Simulation summary

harmonic transition-state theory on r2SCAN+rVV10//rev-vdW-DF2 predicts that the reaction HF* → F* + H* on Si-terminated IrSi(011) (axes b < a < c) precovered with 10.2 F per nm² (lateral cell area: 1.57 nm²) (remark: the same calculation in rev-vdW-DF2 missed its lab check on clean surfaces' barriers; the layer has a lower arrangement that the search missed; the surface itself rearranges; counts from the reactant's rearranged layer; the search may have missed a lower arrangement of the layer; may include a further rebuilding of the surface) has a log10(reaction probability per collision from the gas) at 300 °C, site blocking by the layer ignored of -5.2. harmonic transition-state theory on RPBE//rev-vdW-DF2 predicts that the loss of one H atom from adsorbed (CH₃)₃CNH₂ to the Mo(110) surface, leaving CH₃C(CH₂)(CH₃)NH₂* and H*, at a C₆H₆ precoverage of 1.7 per nm² (lateral cell area: 1.75 nm²) (remark: any barrier to entering the layer is left out; may be too fast, as any rise to the separated fragments isn't counted) has a log10(reaction probability per collision from the gas) at 300 °C, site blocking by the layer ignored of -12.6. harmonic transition-state theory on RPBE//rev-vdW-DF2 predicts that the reaction Ru(C6H6)(chd)* → Ru(C6H6)* + chd* on Al-terminated RuAl(100) precovered with 1.2 chd per nm² (1.61 nm² cell, chd: 1,3-cyclohexadiene) (remark: no saddle, and the path may rise further; may be too fast, as any rise to the separated fragments isn't counted) has a log10(reaction probability per collision from the gas) at 300 °C, site blocking by the layer ignored of -42.2. harmonic transition-state theory on optB88-vdW//rev-vdW-DF2 gives the reaction Ni(tmeda)Cl2* → NiCl2* + tmeda* on Al/Ni-terminated NiAl(110) precovered with 3.0 CH3CH(CH2)CH3 per nm² (1.64 nm² cell, tmeda: tetramethylethylenediamine) (remark: the same calculation in rev-vdW-DF2 missed its lab check on clean surfaces' barriers; the path may rise further; any barrier to entering the layer is left out; only an estimate, as no saddle converged; may be too fast, as any rise to the separated fragments isn't counted) a log10(reaction probability per collision from the gas) at 300 °C, site blocking by the layer ignored of 0.0. harmonic transition-state theory on r2SCAN+rVV10//rev-vdW-DF2 gives the reaction Rh(acac)(cod)* → Rh(acac)* + cod* on Rh(111) precovered with 11.4 Al per nm² (1.57 nm² cell, acac: acetylacetonate, cod: 1,5-cyclooctadiene) (remark: the same calculation in rev-vdW-DF2 missed its lab check on clean surfaces' barriers; the layer has a lower arrangement that the search missed; the barrier may be far too high, as the path may not begin at the reactant's lowest pose; the saddle has no imaginary mode on a rigid slab; the surface itself rearranges; the search may have missed a lower arrangement of the layer; the slab's lower magnetic state isn't used; may be too fast, as any rise to the separated fragments isn't counted) a log10 γ at 300 °C, γ = reaction probability per gas-surface collision of 0.0. harmonic transition-state theory on rev-vdW-DF2 predicts that the reaction Ru(dmbd)(CO)3* → Ru(dmbd)(CO)2* + CO* on Ru(10-15) precovered with 5.9 NH per nm² (1.69 nm² cell, dmbd: 2,3-dimethylbutadiene) (remark: this method missed its lab check on clean surfaces' barriers; the barrier may be far too high, as the path may not begin at the reactant's lowest pose; the layer rearranges into a higher form than its reference, and a lower one may exist; the search may have missed a lower arrangement of the layer; the barrier may be far too high, as the top wasn't joined to the reactant; no saddle, as the path falls straight to the products; may be too fast, as any rise to the separated fragments isn't counted) has a log10(reaction probability per collision from the gas) at 300 °C, site blocking by the layer ignored of 0.0. harmonic transition-state theory on RPBE//rev-vdW-DF2 gives the decomposition of MoO₂Cl₂* to MoO₂Cl* + Cl* over silicon-terminated tetragonal MoSi₂(112) with preadsorbed iodine (5.6 atoms/nm²) (lateral cell area: 1.24 nm²) (remark: the surface itself rearranges; the layer rearranges into a higher form than its reference, and a lower one may exist; the search may have missed a lower arrangement of the layer; only an estimate, as no saddle converged; may be too fast, as any rise to the separated fragments isn't counted; further bonds break past the saddle) a log10(reaction probability per collision from the gas) at 300 °C, site blocking by the layer ignored of -20.3. harmonic transition-state theory on rev-vdW-DF2 gives TaCl₅(ads) → TaCl₄(ads) + Cl(ads) on Al-terminated Al₃Ta(110) at an Cl precoverage of 7.2 nm⁻² (lateral cell area: 1.4 nm²) (remark: this method missed its lab check on clean surfaces' barriers; the barrier may be far too high, as the path may not begin at the reactant's lowest pose; the surface itself rearranges; counts from the reactant's rearranged layer; may include a further rebuilding of the surface; DFT didn't follow the whole path; may be too fast, as any rise to the separated fragments isn't counted) a log10(reaction probability per collision from the gas) at 300 °C, site blocking by the layer ignored of -9.9. harmonic transition-state theory on optB88-vdW//rev-vdW-DF2 gives the reaction SiH2Cl2* → SiHCl2* + H* on Si-terminated tetragonal WSi2(112) precovered with 18.5 W per nm² (1.24 nm² cell) (remark: the same calculation in rev-vdW-DF2 missed its lab check on clean surfaces' barriers; the layer is metastable; only an estimate, as no saddle converged; may be too fast, as any rise to the separated fragments isn't counted; a reactant or product has no intact minimum; further bonds break past the saddle) a log10 γ at 300 °C, γ = reaction probability per gas-surface collision of 0.0. harmonic transition-state theory on RPBE//rev-vdW-DF2 gives the reaction Ir(MeCp)(chd)* → Ir(cyclo[CH2CHCHCHCHCH])(MeCp)* + H* on Ir(211) precovered with 5.5 H per nm² (1.82 nm² cell, chd: 1,3-cyclohexadiene) (remark: may be too fast, as any rise to the separated fragments isn't counted) a log10(reaction probability per collision from the gas) at 300 °C, site blocking by the layer ignored of -9.0. harmonic transition-state theory on RPBE//rev-vdW-DF2 predicts that the reaction H2* → 2 H* on Si-terminated C54-TiSi2(111) precovered with 10.3 Cl per nm² (1.36 nm² cell) (remark: the layer has a lower arrangement that the search missed; the barrier may be far too high, as the path may not begin at the reactant's lowest pose; the surface itself rearranges; counts from the reactant's rearranged layer; the top may be too high, as its layer is in a higher form than the reactant's; may include a further rebuilding of the surface) has a log10(reaction probability per collision from the gas) at 300 °C, site blocking by the layer ignored of -7.9. harmonic transition-state theory on RPBE//rev-vdW-DF2 predicts that Al(C₂H₅)₃(ads) → Al(C₂H₅)₂(ads) + C₂H₅(ads) on CoAl(110) (Al/Co termination, Al precoverage 14.3 nm⁻²) (lateral cell area: 0.91 nm²) (remark: the saddle has no imaginary mode on a rigid slab; may be too fast, as any rise to the separated fragments isn't counted) has a log10 γ at 300 °C, γ = reaction probability per gas-surface collision of -1.2. harmonic transition-state theory on RPBE//rev-vdW-DF2 predicts that the reaction Si2Cl6* → 2 SiCl3* on Si-terminated CoSi2(111) precovered with 0.7 iPr-dad per nm² (1.49 nm² cell, iPr-dad: 1,4-diisopropyl-1,4-diazabutadiene) (remark: only an estimate, as no saddle converged; may be too fast, as any rise to the separated fragments isn't counted) has a log10(reaction probability per collision from the gas) at 300 °C, site blocking by the layer ignored of -28.1. harmonic transition-state theory on r2SCAN+rVV10//rev-vdW-DF2 gives the reaction AlH3(N(CH3)3)* → AlH2(N(CH3)3)* + H* on Al/Rh-terminated RhAl(110) precovered with 11.9 F per nm² (lateral cell area: 1.01 nm²) (remark: the same calculation in rev-vdW-DF2 missed its lab check on clean surfaces' barriers; the layer has a lower arrangement that the search missed; the saddle has no imaginary mode on a rigid slab; the surface itself rearranges; counts from the reactant's rearranged layer; may include a further rebuilding of the surface; any barrier to entering the layer is left out; the saddle is mainly another motion than the bond's breaking; may be too fast, as any rise to the separated fragments isn't counted) a log10(reaction probability per collision from the gas) at 300 °C, site blocking by the layer ignored of 0.0. harmonic transition-state theory on rev-vdW-DF2 predicts that NH₃* dissociation into NH₂* and H* on Si-terminated NbSi₂(101̄2) with 5.9 preadsorbed N atoms per nm² (lateral cell area: 1.53 nm²) (remark: this method missed its lab check on clean surfaces' barriers; the layer has a lower arrangement that the search missed; the surface itself rearranges; counts from the reactant's rearranged layer; the top may be too high, as its layer is in a higher form than the reactant's; any barrier to entering the layer is left out) has a log10(reaction probability per collision from the gas) at 300 °C, site blocking by the layer ignored of -3.1. harmonic transition-state theory on optB88-vdW//rev-vdW-DF2 predicts that dissociation of adsorbed MoF₅ into MoF₄* and F* on Si-terminated Mo₃Si(110) bearing 5.9 CH₃ per nm² (lateral cell area: 1.35 nm²) (remark: the same calculation in rev-vdW-DF2 missed its lab check on clean surfaces' barriers; the surface itself rearranges; the layer rearranges into a higher form than its reference, and a lower one may exist; may be too fast, as any rise to the separated fragments isn't counted; further bonds break past the saddle) has a log10(reaction probability per collision from the gas) at 300 °C, site blocking by the layer ignored of 0.0. harmonic transition-state theory on optB88-vdW//rev-vdW-DF2 predicts that the reaction Ni(EtCp)2* → Ni(EtCp)* + (EtCp)* on Ni/Si-terminated NiSi(111) precovered with 3.9 I per nm² (lateral cell area: 1.54 nm²) (remark: the same calculation in rev-vdW-DF2 missed its lab check on clean surfaces' barriers; the barrier may be too high, as the path starts above the reactants' lowest state; any barrier to entering the layer is left out; may be too fast, as any rise to the separated fragments isn't counted) has a log10(reaction probability per collision from the gas) at 300 °C, site blocking by the layer ignored of -3.4. harmonic transition-state theory on rev-vdW-DF2 predicts that dissociation of adsorbed SiHCl₃ into SiCl₃* and H* on Si-terminated NiSi₂(111) bearing 7.8 CO per nm² (lateral cell area: 1.15 nm²) (remark: this method missed its lab check on clean surfaces' barriers; the layer has a lower arrangement that the search missed; counts from the reactant's rearranged layer; the top may be too high, as its layer is in a higher form than the reactant's; the layer is metastable; only an estimate, as no saddle converged; may be too fast, as any rise to the separated fragments isn't counted) has a log10(reaction probability per collision from the gas) at 300 °C, site blocking by the layer ignored of -15.7. harmonic transition-state theory on optB88-vdW//rev-vdW-DF2 gives the reaction Cu(P(CH3)3)(acac)* → Cu(P(CH3)3)* + acac* on Al-terminated θ-CuAl2(001) precovered with 15.9 Al per nm² (1.83 nm² cell, acac: acetylacetonate) (remark: the same calculation in rev-vdW-DF2 missed its lab check on clean surfaces' barriers; the saddle has no imaginary mode on a rigid slab; may be too fast, as any rise to the separated fragments isn't counted) a log10 γ at 300 °C, γ = reaction probability per gas-surface collision of 0.0. harmonic transition-state theory on r2SCAN+rVV10//rev-vdW-DF2 gives SiH₂Cl₂* → SiH₂Cl* + Cl* on Co/Si-terminated CoSi(100) with 0.6 iPr-dad per nm² (1.56 nm² cell, iPr-dad: 1,4-diisopropyl-1,4-diazabutadiene) (remark: the same calculation in rev-vdW-DF2 missed its lab check on clean surfaces' barriers; the barrier may be far too high, as the path may not begin at the reactant's lowest pose; the slab's lower magnetic state isn't used) a log10(reaction probability per collision from the gas) at 300 °C, site blocking by the layer ignored of 0.0.